First-principles data

When V_O+F near the SiO₂/relaxed Si₀.₅Ge₀.₅(001) interface (0.0 Å into the amorphous SiO2 from interface 1) is calculated with HSE06 hybrid DFT (remark: one site in one model; not checked against measurements), the EB for F relative to F_i 8.8 Å into Si₀.₅Ge₀.₅ (EF at Si₀.₅Ge₀.₅ VBM, EB > 0 bound) is 1.06 eV and the E_bind(F) w.r.t. F_i 8.8 Å into Si₀.₅Ge₀.₅, positive if bound, EF = E_midgap of Si₀.₅Ge₀.₅ is 1.06 eV.